Calculations on ZrVSe2Te2 (P2/m) with r²SCAN+rVV10 yield a density of states within about 0.2 eV of the Fermi level of 0.333 states/eV per atom, a spin polarisation near the Fermi level of 51.95 % and a largest spin moment on one atom of 1.706 μB.
With PET-MAD-S 1.6 (machine-learned potential), we obtain for Ru2HfP2 (#139) an elastic constant C44 of 79.58 GPa, a Poisson's ratio (Hill average) of 0.303, a longitudinal speed of sound in a polycrystal of 5.658 km/s, a transverse speed of sound in a polycrystal of 3.005 km/s and an elastic Debye temperature of 411.0 K.
Calculations on RbRhO2 (R-3m) with PBEsol (remark: doubtful: two programs disagree under PBEsol) yield a mean electron effective mass of 1.64 electron masses.
Calculations on Al2Y2Se (#166) with HSE06 yield a calculated band gap of 0.0 eV.
With HSE06+BSE, we obtain for selenium monosulfide (SeS) (#1) (biaxial ε∥ = -1.5%, (010) plane) a binding energy of the lowest direct exciton of 0.397 eV.
With AM05, we obtain for WTi5C4Si2 (P3m1) a calculated band gap of 0.0 eV.
With PET-OMAD-S (machine-learned potential), we obtain for Zn4Cu6VTa (#139) a lowest optical phonon at the zone centre (negative if imaginary) of 86.90 cm⁻¹.
Calculations on AlAsSnSe (#156) with MACE-MPA-0+D3(BJ) (machine-learned potential) (remark: without LO-TO splitting) yield a highest zone-center phonon frequency of 336 cm⁻¹.
Calculations on Ag5Pt (#189) with PBEsol yield a lowest optical phonon at the zone centre (negative if imaginary) of 71.59 cm⁻¹, a resistivity from phonons at 300 K (in the basal plane) of 2.582 μΩ cm, a resistivity from phonons at 300 K (along c) of 2.967 μΩ cm, an electron-phonon coupling constant λ of 0.116 and an electrons' mean free path at 300 K of 40.35 nm.
Calculations on Al8CoFeCr2 (#139) with WC (remark: not the ground state) yield a net magnetic moment of 0.4 μB per atom.
Calculations on IrPS (#198) (ε_[001] = +1.2%, uniaxial) with HSE06 yield a calculated band gap of 2.7 eV.
Calculations on Ga4AsPSb2 (#82) (ε_[100] = +0.5%, uniaxial) with PET-OMAD-S (machine-learned potential) yield an energy relative to the unstrained cell of 0.120 meV/atom and a uniaxial stress, positive in tension of 0.320 GPa.